DFT results

Calculations on the surface reaction CH(ads) + O(ads) → OH(ads) + C(ads) on Rh(100) with rev-vdW-DF2 (remark: not checked against measurements) yield an energy change of the surface reaction, each species adsorbed on its own of -0.23 eV.

Calculations on HCOOH(ads) → COOH(ads) + H(ads) on Ir(111) with 1.9 nm⁻² of preadsorbed hexafluoroacetylacetonate (1.61 nm² cell, hfac: hexafluoroacetylacetonate) with RPBE//rev-vdW-DF2 (remark: not checked against measurements) yield an energy change of the surface reaction, each species adsorbed on its own of 0.04 eV.